Computed values

an isolated pair of neutral B and Rb atoms, lowest electronic state found, classical scattering by the repulsive part of the potential, by centre-of-mass energy by scalar-relativistic ωB97M-V (remark: not checked against measurements) → σ_MT(E = 100 eV) 2.56 Å², σ_MT(E = 300 eV) 1.35 Å², σ_MT(E = 1000 eV) 0.582 Å², σ_MT(E = 3000 eV) 0.236 Å²
two-atom system of uncharged Zn and La in free space, lowest electronic state found, classical scattering by the repulsive part of the potential, by centre-of-mass energy by scalar-relativistic LDA (remark: not checked against measurements) → σ_MT(E = 100 eV) 4.55 Å², σ_MT(E = 300 eV) 2.85 Å², σ_MT(E = 1000 eV) 1.62 Å², σ_MT(E = 3000 eV) 0.860 Å²
two-atom system of uncharged Ni and Kr in free space, lowest electronic state found, classical scattering by the repulsive part of the potential, by centre-of-mass energy by scalar-relativistic CCSD(T) (remark: not checked against measurements; less sure, as one determinant describes the pair poorly) → σ_MT(E = 100 eV) 3.68 Å², σ_MT(E = 300 eV) 2.34 Å², σ_MT(E = 1000 eV) 1.33 Å², σ_MT(E = 3000 eV) 0.678 Å²
two-atom system of uncharged As and Bi in free space, lowest electronic state found, classical scattering by the repulsive part of the potential, by centre-of-mass energy by scalar-relativistic LDA (remark: not checked against measurements) → σ_MT(E = 100 eV) 5.07 Å², σ_MT(E = 300 eV) 3.30 Å², σ_MT(E = 1000 eV) 1.89 Å², σ_MT(E = 3000 eV) 1.04 Å²
an isolated pair of neutral S and Cr atoms, lowest electronic state found, classical scattering by the repulsive part of the potential, by centre-of-mass energy by scalar-relativistic Hartree-Fock (remark: not checked against measurements) → σ_MT(E = 100 eV) 3.16 Å², σ_MT(E = 300 eV) 1.86 Å², σ_MT(E = 1000 eV) 0.900 Å², σ_MT(E = 3000 eV) 0.406 Å²
two-atom system of uncharged Be and Cd in free space, lowest electronic state found, classical scattering by the repulsive part of the potential, by centre-of-mass energy by scalar-relativistic PBE0 (remark: not checked against measurements) → σ_MT(E = 100 eV) 2.37 Å², σ_MT(E = 300 eV) 1.30 Å², σ_MT(E = 1000 eV) 0.566 Å², σ_MT(E = 3000 eV) 0.237 Å²
two-atom system of uncharged Li and Cd in free space, lowest electronic state found, classical scattering by the repulsive part of the potential, by centre-of-mass energy by scalar-relativistic LDA (remark: not checked against measurements) → σ_MT(E = 100 eV) 2.09 Å², σ_MT(E = 300 eV) 1.08 Å², σ_MT(E = 1000 eV) 0.463 Å², σ_MT(E = 3000 eV) 0.186 Å²
two-atom system of uncharged H and Cl in free space, lowest electronic state found, classical scattering by the repulsive part of the potential, by centre-of-mass energy by scalar-relativistic CCSD(T) (remark: not checked against measurements) → σ_MT(E = 100 eV) 0.731 Å², σ_MT(E = 300 eV) 0.298 Å², σ_MT(E = 1000 eV) 0.0834 Å², σ_MT(E = 3000 eV) 0.0216 Å²
an isolated pair of neutral Pd and Te atoms, lowest electronic state found, classical scattering by the repulsive part of the potential, by centre-of-mass energy by scalar-relativistic CCSD(T) (remark: not checked against measurements) → σ_MT(E = 100 eV) 5.33 Å²
two-atom system of uncharged Si and Sb in free space, lowest electronic state found, classical scattering by the repulsive part of the potential, by centre-of-mass energy by scalar-relativistic ωB97M-V (remark: not checked against measurements; the basis may hold a barely bound electron too tightly) → σ_MT(E = 3000 eV) 0.591 Å²
two-atom system of uncharged Br and Kr in free space, lowest electronic state found, classical scattering by the repulsive part of the potential, by centre-of-mass energy by scalar-relativistic r2SCAN (remark: not checked against measurements) → σ_MT(E = 100 eV) 4.75 Å², σ_MT(E = 300 eV) 2.83 Å², σ_MT(E = 1000 eV) 1.48 Å², σ_MT(E = 3000 eV) 0.776 Å²
two-atom system of uncharged Cd and Te in free space, lowest electronic state found, classical scattering by the repulsive part of the potential, by centre-of-mass energy by scalar-relativistic Hartree-Fock (remark: not checked against measurements) → σ_MT(E = 100 eV) 5.50 Å², σ_MT(E = 300 eV) 3.62 Å², σ_MT(E = 1000 eV) 2.06 Å², σ_MT(E = 3000 eV) 1.11 Å²
two-atom system of uncharged In and Te in free space, lowest electronic state found, classical scattering by the repulsive part of the potential, by centre-of-mass energy by scalar-relativistic PBE0 (remark: not checked against measurements) → σ_MT(E = 100 eV) 5.53 Å², σ_MT(E = 300 eV) 3.63 Å², σ_MT(E = 1000 eV) 2.07 Å², σ_MT(E = 3000 eV) 1.12 Å²
two-atom system of uncharged He and Bi in free space, lowest electronic state found, classical scattering by the repulsive part of the potential, by centre-of-mass energy by scalar-relativistic ωB97M-V (remark: not checked against measurements) → σ_MT(E = 100 eV) 2.02 Å², σ_MT(E = 300 eV) 1.03 Å², σ_MT(E = 1000 eV) 0.436 Å², σ_MT(E = 3000 eV) 0.172 Å²
two-atom system of uncharged Be and Tl in free space, lowest electronic state found, classical scattering by the repulsive part of the potential, by centre-of-mass energy by scalar-relativistic r2SCAN (remark: not checked against measurements) → σ_MT(E = 100 eV) 2.68 Å², σ_MT(E = 300 eV) 1.50 Å², σ_MT(E = 1000 eV) 0.685 Å², σ_MT(E = 3000 eV) 0.299 Å²
two-atom system of uncharged Cl and W in free space, lowest electronic state found, classical scattering by the repulsive part of the potential, by centre-of-mass energy by scalar-relativistic CCSD(T) (remark: not checked against measurements) → σ_MT(E = 100 eV) 4.13 Å², σ_MT(E = 300 eV) 2.57 Å², σ_MT(E = 1000 eV) 1.37 Å², σ_MT(E = 3000 eV) 0.705 Å²